Calculated properties

| compound | space group | case | theory | remark | result |
|---|---|---|---|---|---|
| Ac2AuRb3S4 | #11 | - | r²SCAN | - | formation energy -1.79 eV per atom |
| Ni2SiZn (331) | #225 | non-spin-polarized | r²SCAN | - | surface energy 1.56 J/m² |
| Cl10Er6Pt | #2 | start: r²SCAN | GW (G0W0 from r²SCAN) | 4f levels left out | calculated band gap 1.60 eV |
| Rh5Ge3 | P63/mcm | (0001) surface, another cut | r²SCAN | - | work function 4.46 eV |
| Gd25Rh53 (0001) | #187 | - | r²SCAN | - | surface energy 1.83 J/m² |
| Cl5Tl3Zn (101) | #140 | - | r²SCAN+rVV10 | - | surface energy 0.26 J/m² |
| CuS24Sc23Se24 | #1 | - | r²SCAN | - | shear modulus 30 GPa |
| CdF2S2Sr2 | #137 | - | G0W0 with spin-orbit coupling | - | calculated band gap 4.12 eV |
| Hg3Cd2Be5Te10 | Pna21 | - | r²SCAN+rVV10 | - | static permittivity that screens a point charge 11.9 |
| GeSi2O6 | P42/mnm | (100) surface, against: GaAs | band alignment (HSE06, as a correction to r²SCAN+rVV10) | about 0.8 eV more on a face of like energy | barrier for electrons from GaAs by HSE06 at the most stable face 0.17 eV; limiting barrier from GaAs by HSE06 0.17 eV |
| HPZr | #129 | - | r²SCAN | - | bulk modulus 122 GPa |
| LaNi7Pt48Zn7Al | F-43m | - | r²SCAN | - | formation energy -0.28 eV per atom |